{"compound": "monoclinic hafnium oxide", "system": "Y–Mg complex (Y_Hf–Mg_Hf), lowest formation energy configuration for each q", "method": "hybrid DFT (HSE06)", "remark": "the supercell may bias an open shell's anisotropy; not checked against measurements", "change in formation energy at a hydrostatic volume change of -1.5% (charge 0) [meV]": 133, "change in formation energy at a hydrostatic volume change of +1.5% (charge 0) [meV]": -119, "change in formation energy at -2% biaxial strain in the (001) plane (charge 0) [meV]": 174, "change in formation energy at +2% biaxial strain in the (001) plane (charge 0) [meV]": -264, "change in formation energy at -1% strain under uniaxial stress along [100] (charge 0) [meV]": 72, "change in formation energy at +1% strain under uniaxial stress along [100] (charge 0) [meV]": -73}
{"compound": "CNH on θ-CuAl2(101), Al/Cu termination", "method": "RPBE//rev-vdW-DF2", "remark": "the same calculation in rev-vdW-DF2 missed its lab check", "formation energy (against CH4(g), NH3(g) and H2(g)) [eV]": 2.93}
{"compound": "hydrogenated silicon-rich silicon nitride (SRN, a-SiN:H, H atomic fraction 13%) represented by Si52N56H16", "system": "reaction Si-Si + HCl → Si-Cl + H-Si of one molecule with one Si-Si bond, at one 2.28 Å bond picked as typical, with the attacked Si bonded to 2 N and 2 Si, and the leaving Si to 2 N and 2 Si at angles of 86°, 102° and 119° to the bond, before the molecule comes", "method": "r²SCAN+rVV10", "remark": "the glass is a bond-switching model", "Bader charge of the attacked Si [e]": 1.44, "Bader charge of the leaving Si [e]": 1.45}
{"compound": "interstitial H near the amorphous SiO2/β-Ga2O3(010) interface", "system": "distance to interface 2 = 0.6 Å, in a-SiO2, CN(O) = 1 at q = +1, CN(Ga) = 1 at q = -1", "method": "DFT (r2SCAN)", "remark": "one site in one model; one charge is only metastable; the same calculation in HSE06 missed its lab check", "transition level above valence band of β-Ga2O3 (+1/0) [eV]": 4.98, "transition level above valence band of β-Ga2O3 (+1/-1) [eV]": 3.05}
{"compound": "one Si atom replacing C in the vicinity of the Al2O3/4H-SiC(0001) interface", "system": "C-face 4H-SiC (000-1) with Al2O3, interface 2, site 0.5 Å inside the 4H-SiC bonded to 1 O atoms and 3 Si atoms", "method": "hybrid DFT (HSE06)", "remark": "one site in one model; not converged with the cell's size; this method missed its lab check", "vertical level above valence band of 4H-SiC (charge +2 to +1) [eV]": 0.61, "relaxation energy after the vertical transition (charge +2 to +1) [eV]": 0.43, "vertical level above valence band of 4H-SiC (charge +1 to +2) [eV]": -0.17, "relaxation energy after the vertical transition (charge +1 to +2) [eV]": 0.35, "mass-weighted displacement ΔQ between the charge states (+2/+1) [amu^½ Å]": 1.4}
{"compound": "unsupported 3-cation-layer (001) slab cleaved from ferroelectric o-Hf0.5Zr0.5O2 (Pca21)", "system": "polar axis along c, alternating Hf and Zr planes, 2 H2O adsorbed on each surface and 1 H⁺ transferred from the positive to the negative surface per 26 Å² cell", "method": "HSE06 on r²SCAN+rVV10 geometries", "remark": "not checked against measurements; the bare film is only metastable; sensitive to the arrangement of H", "change in ionisation energy from the bare film (from the bulk band edge, mean of both faces) [eV]": -1.62}
{"compound": "aqueous reaction of water with the SiCN model cluster SiF3-NHSi(CH3)3 that breaks the Si–N bond", "system": "+3 explicit H2O, pure H2O, associative", "method": "ωB97M-V/SMD//B3LYP-D4", "remark": "this method missed its lab check; no saddle was found, so a constrained structure stands in for it", "electronic energy of the fourth transition state relative to the separated reactants (Si-N breaks) [kJ/mol]": -37.4}
{"compound": "Si0.5Ge0.5(100)-(2×1):Cl (one Cl per dimer atom)", "system": "etch step (*Ge)GeCl3 → *GeCl + GeCl2(g) (GeCl2 leaving; once the site has reacted with 2 HCl), the Ge atom with initial neighbours Cl 2.15 Å, Cl 2.15 Å, Cl 2.16 Å, Ge 2.49 Å, cleaving both its 2.15 Å and its 2.49 Å bond, 1.22 nm² slab cell", "method": "RPBE//r²SCAN+rVV10", "remark": "r2SCAN+rVV10 missed its lab check on barriers; includes the strain of a crowded layer; may include the relief of strain in an etched pit; one random arrangement of the alloy", "reverse barrier (from the adsorbed products) [eV]": 1.41}
{"compound": "amorphous In-Ga-Zn oxide (In:Ga:Zn = 5:1:6)", "system": "In atom (bonded to 6 O; 2.54 Å from the defect) at interstitial H (charge -1; as a hydroxyl; nearest metals Zn at 2.4 Å, In at 2.4 Å, Zn at 2.4 Å, In at 2.5 Å and Zn at 2.9 Å)", "method": "DFT (r2SCAN)", "remark": "such values missed their lab check, which had only other elements; a learned potential made the glass; the structure isn't a minimum in HSE06; it may ionize in a larger cell; metals trap two of the electrons, and in HSE06 such forms are almost never as stable as charge +1", "quadrupole coupling C_Q of ¹¹⁵In [MHz]": 192, "field-gradient asymmetry η": 0.60}
{"compound": "hexagonal GaN (P63mc) with Ti substituting for 6.25% of the Ga atoms (2.7×10²¹ cm⁻³)", "system": "periodic array of neutral dopants, at the undoped r2SCAN lattice, site symmetry m", "method": "DFT (r2SCAN)", "remark": "not checked against measurements; another form is close in energy, and other methods may prefer it", "mean linear lattice strain if the cell were freed [%]": 0.352, "lattice strain along c if the cell were freed [%]": 0.212, "lattice strain perpendicular to c if the cell were freed [%]": 0.422, "linear lattice strain per dopant density [Å³]": 1.28, "calculated change in the band gap from the dopants' lattice strain alone [eV]": -0.064}
{"compound": "rhombohedral Pb2ZrTiO6 (PZT 50/50)", "space_group": "R3m, #160", "system": "Sr substituting for Pb, site 3a, first coordination shell 9 × O, average site–O distance 2.77 Å", "method": "DFT (r2SCAN)", "remark": "a lower state may be missing", "unpaired electrons (charge +4)": 0.0, "unpaired electrons (charge +3)": 1, "unpaired electrons (charge +2)": 0.0, "unpaired electrons (charge 0)": 0.0}
{"compound": "zinc blende AlN co-doped with 2.08% Li and 4.17% Hf on the cation sites", "system": "zero stress, one Al45Hf2LiN48 special quasirandom structure (SQS)", "method": "r²SCAN+rVV10", "volume per cation site [Å³]": 21.21}
{"compound": "otherwise H-passivated Si(001)-(2×1) surface", "system": "band of the rock of SiH2 bonded to C and Ge (mixed with the rock of CH3 bonded to Si; one mode per cell) at the reacting site after the step SiH3CH3(g) → SiH2CH3* + H* (at the two atoms of one dimer (bare Ge and bare Ge)), 2.4 nm² per periodic cell", "method": "DFT (PBEsol)", "remark": "not checked against measurements; the product may have lower forms", "infrared intensity (per cell, field normal to the surface) [km/mol]": 0.9}
{"compound": "Ti substituting for Ru at the Σ5 (210)[001] symmetric tilt grain boundary in RuAl with the CsCl structure", "system": "areal solute density 1/1.19 nm⁻²", "method": "DFT (r2SCAN)", "remark": "not checked against measurements; the host has moments that may be an artifact", "Rice-Wang change in the work of separation per solute atom (negative if embrittling) (solute at its most stable site on either fracture surface) [eV]": -0.42, "change in the work of separation per area (solute at its most stable site on either fracture surface) [J/m²]": -0.06, "free-surface segregation energy from a substitutional site in bulk RuAl (negative if bound) (solute at its most stable site on either fracture surface) [eV]": -2.34}
{"compound": "the gas-phase protolysis YCp3 + HCl → YCp2Cl + CpH", "method": "ωB97M-V//ωB97X-D3(BJ)", "Eckart tunneling factor at the highest transition state (100 °C)": 1, "Eckart tunneling factor at the highest transition state (200 °C)": 1, "Eckart tunneling factor at the highest transition state (300 °C)": 1, "Eckart tunneling factor at the highest transition state (400 °C)": 1}
{"compound": "a bilayer of ZrSSe (Se-Zr-S from the bottom) on SnS2 in AbC CbA stacking", "system": "sites lettered from the bottom, anions in capitals, strained to a common lattice", "method": "DFT (LDA)", "remark": "not checked against measurements", "energy relative to AbC AcB stacking [meV per unit cell]": 62.86, "interlayer spacing between the facing atomic planes [Å]": 3.525, "electrostatic potential step (vacuum above minus below) [mV]": -62.8}
{"compound": "H-transfer step from adsorbed NHN to the Ir(100) surface, NHN* → N2* + H*", "method": "harmonic transition-state theory on r²SCAN+rVV10//rev-vdW-DF2", "remark": "the same calculation in rev-vdW-DF2 missed its lab check on barriers", "log10 of the forward rate constant in s⁻¹ (200 °C)": 4.5, "log10 of the forward rate constant in s⁻¹ (300 °C)": 6.0, "log10 of the forward rate constant in s⁻¹ (400 °C)": 7.2, "log10 of the backward rate constant in s⁻¹ (300 °C, per site at unit coverages)": -0.9}
{"compound": "unmodified tungsten (110)", "system": "ordered monolayer of the carboxylic acid C13H26O2 (R-COOH → RCOO* + ½ H2, R = dodecyl)", "method": "BEEF-vdW on rev-vdW-DF2 geometries", "remark": "this kind of calculation missed its lab check; at one density or more, a carboxylate has bent over, and binds through its carbon too; at one density or more, a packing with broken molecules is lower, so the layer may not last", "packing density with the lowest energy per molecule (out of 3.54, 4.04 and 4.72) [molecules/nm²]": 4.04}
{"compound": "the aqueous conversion of [V(C2H5NO2)(OH)(H2O)4]²⁺ (octahedral, triplet, ligand bound by 1 carboxyl O, protonated at amine N) to [V(C2H5NO2)(OH)(H2O)3]²⁺ (octahedral, triplet, ligand bound by 2 carboxyl O, protonated at amine N)", "system": "balanced by liquid water; ligand, in any protonation state: glycinate", "method": "ωB97M-V/SMD//B3LYP-D4 with no outer waters", "remark": "not checked against measurements", "standard Gibbs energy change at 25 °C [kJ/mol]": 12.6}
{"compound": "vacant O site with 2 N occupying 2 adjacent O sites, near the amorphous SiO2/amorphous InGaZnO4 interface", "system": "within non-crystalline SiO2, 0.3 Å from interface no. 1", "method": "DFT (r2SCAN)", "remark": "one site in one model; involves a charge at which two N have bonded as N2 or its anion; the defect moves or rebonds away from this site; includes a wider rearrangement of the stack; an unsure charge correction; the same calculation in HSE06 missed its lab check", "transition level above valence band of amorphous InGaZnO4 (+4/0) [eV]": 1.18}
{"compound": "substitutionally Sb-doped Zn2SnO4 (P4122) (12.5% of Sn sites, 1.5×10²¹ cm⁻³)", "system": "periodically repeated neutral dopants, lattice constants fixed at the undoped r2SCAN values, no SOC", "method": "DFT (r2SCAN)", "remark": "the same calculation in HSE06 missed its lab check", "optical effective mass of the electrons [m_e]": 0.471, "unscreened plasma energy [eV]": 2.13}
{"compound": "BCl3 on fluorinated MgO(111) exposing 13.1 bridging F per 100 Å²", "system": "molecular adsorbate, areal density 1.09 nm⁻²", "method": "r²SCAN+rVV10", "remark": "not checked against measurements", "adsorption energy (negative if bound) [eV]": -0.32}
{"compound": "cubic ordered AlSb0.125As0.875", "space_group": "F-43m, #216", "system": "Sn substituting for Al, ordered-alloy host, Wyckoff position 16e, coordinated by 4 As atoms (mean bond length 2.48 Å), growth limit most favourable to the defect, Δμ(Sn) = -0.04 eV, Δμ(Al) = -0.54 eV vs. the elemental phases", "method": "r²SCAN with HSE06 band edges", "remark": "not checked against measurements", "formation energy with Fermi level at valence band top (charge +1) [eV]": -0.14, "formation energy with Fermi level at valence band top (charge -1) [eV]": 3.38, "formation energy with Fermi level in mid gap [eV]": 0.68}
{"compound": "extra Be atom in OSG (SiCOH) in which one quarter of the bridges are CH2", "system": "defect charge +1, EF at mid-gap, mean over cells (lowest-energy site in each)", "method": "PBEsol on r²SCAN geometries", "remark": "not checked against measurements; the glass is a bond-switching model", "solution energy (against bulk Be) [eV]": 2.17, "solution energy (against a free Be atom) [eV]": -1.81}